Calculated properties

* interface of In₀.₃₇₅Al₀.₆₂₅Sb with In₀.₇₅Al₀.₂₅Sb (substrate: In₀.₃₇₅Al₀.₆₂₅Sb(001)): HSE06 + spin-orbit coupling conduction band step from In₀.₃₇₅Al₀.₆₂₅Sb to In₀.₇₅Al₀.₂₅Sb -0.415 eV, valence band step from In₀.₇₅Al₀.₂₅Sb to In₀.₃₇₅Al₀.₆₂₅Sb -0.237 eV, calculated band gap E_g of In₀.₃₇₅Al₀.₆₂₅Sb 1.23 eV, calculated band gap E_g of In₀.₇₅Al₀.₂₅Sb 0.573 eV
* interface of Al₀.₉₃₇₅Ga₀.₀₆₂₅As₀.₃₇₅P₀.₆₂₅ with AlAs₀.₂₅P₀.₇₅ (substrate: GaP(001)): HSE06 + spin-orbit coupling conduction band step from Al₀.₉₃₇₅Ga₀.₀₆₂₅As₀.₃₇₅P₀.₆₂₅ to AlAs₀.₂₅P₀.₇₅ -0.0683 eV, valence band step from AlAs₀.₂₅P₀.₇₅ to Al₀.₉₃₇₅Ga₀.₀₆₂₅As₀.₃₇₅P₀.₆₂₅ 0.135 eV, calculated band gap E_g of Al₀.₉₃₇₅Ga₀.₀₆₂₅As₀.₃₇₅P₀.₆₂₅ 1.91 eV, calculated band gap E_g of AlAs₀.₂₅P₀.₇₅ 1.98 eV